Calculated properties

## aluminum (100) surface, bare before adsorption, with 9.4 × 10¹⁴ Br atoms/cm² adsorbed, 1.27 nm² cell
r2SCAN+rVV10 results
remark: a rebuilt layer, which a real surface needn't reach
back bonds broken per computational cell: 27

## aqueous Hf(OH)3-OHf(OH)3 + OH⁻ reaction (Hf–O cleavage, HfO2 cluster model), 4 further explicit waters, etchant at 1 mol/L, hydrolysis
PBE0-D3(BJ)/SMD//B3LYP-D4 results
remark: this method missed its lab check; the metal has fewer neighbors than in many solids, so may react far more easily than its film; the metal may hold too few waters; ωB97M-V's barriers on metals are below measured ones; forms with a further bridge, which can be much lower, were left out
Gibbs free energy of activation ΔG‡ at 25 °C for the greatest climb from the reactants or any previously reached minimum: 57.8 kJ mol⁻¹
log₁₀(k_TST/s⁻¹) per bond (25 °C, [etchant] = 1 M): 2.7

## non-crystalline In-Ga oxide of metal composition In:Ga = 1:2, In atom (with a share of the trapped electrons; neighbours O at 2.08, 2.23, 2.41 and 2.45 Å; nearest metal Ga at 2.70 Å; 1.87 Å from the defect) at an O vacancy (charge 0; the missing O was bonded to 1 In and 2 Ga; nearest metals Ga at 1.5 Å, In at 1.9 Å, Ga at 2.4 Å, In at 3.2 Å and Ga at 3.6 Å)
HSE06 ΔSCF on r2SCAN geometries results
remark: not checked against measurements; a learned potential made the glass
In 3d chemical shift in binding energy, referenced to the average of all In sites in the defect-free film: -0.10 eV

## SiH3-SiH3 as a silicon cluster model, Si-Si bond oxidized by HO2⁻(aq), 1 further explicit water, etchant at 1 mol/L, an alternative to the lowest path found, multistep oxidation
ωB97M-V/C-PCM//B3LYP-D4 results
remark: this method missed its lab check; with so few waters the barrier may be far off
Gibbs free energy of activation ΔG‡ at 25 °C for the greatest climb from the reactants or any previously reached minimum: 36.1 kJ mol⁻¹

## amorphous In-Ga-Zn-O (In:Ga:Zn = 5:1:3), O atom (bonded to 1 In and 2 Ga; 3.36 Å from the defect) at interstitial H (charge -1; as a hydroxyl; nearest metals Zn at 2.4 Å, Zn at 2.5 Å, In at 2.7 Å, In at 3.0 Å and Zn at 3.1 Å)
HSE06 on r2SCAN geometries results
remark: such values missed their lab check; a learned potential made the glass; it may ionize in a larger cell; metals trap two of the electrons, and in HSE06 such forms are almost never as stable as charge +1
¹⁷O NMR quadrupolar coupling parameter C_Q: 4.67 MHz

## elemental silicon (Fd-3m, no. 227), hydrogen interstitial at the 90° Shockley partial, Burgers vector 1/6⟨112⟩, line along ⟨110⟩, glide plane (111), core structure: glide set, with the single-period reconstruction, one defect per 15.4 Å of line
HSE06 on r2SCAN geometries results
remark: not checked against measurements
lowest-formation-energy charge state in the dislocation core, E_F at midgap: 0.00 e
ground-state charge of the defect in bulk material away from the dislocation, E_F at the middle of the band gap: 1 e
core-site defect level (+1/0) above bulk E_v: 0.39 eV
core-site defect level (0/-1) above bulk E_v: 0.78 eV
Fermi level above the bulk VBM at which the defect in the bulk changes between charge states +1 and -1: 0.81 eV

## Ir(111) (clean), band of the symmetric C-H stretch of CH3 bonded to Si (3 modes per cell) at the reacting site before the step SiMe3* → SiMe2* + Me* (earlier: SiMe3(NMe2) dissociates at its bond to NMe2), 1.0 nm² cell
r2SCAN+rVV10 results
average length of the bonds undergoing the stretching vibration: 1.097 Å
Cartesian force constant of the bonded pair projected onto the bond axis: 29.4 eV/Å²

## monoclinic zirconium(IV) oxide, (C_O–Y_Zr) defect complex, charge +3, at a 3-fold site of O, C1 symmetry, local vibrational mode: the 2nd highest of 3, mainly a stretch of O-C
HSE06 at r2SCAN's lattice results
remark: its lab check passed, but had no case like this
harmonic frequency: 1238 1/cm